compound  symmetry  functional  result
Li4SbS2Br3  P21/m  r²SCAN+D4  cell volume per atom 20.7 Å³ per atom
HfZrCl6  P31m  r²SCAN+rVV10  net magnetic moment μ 0.00 μB per atom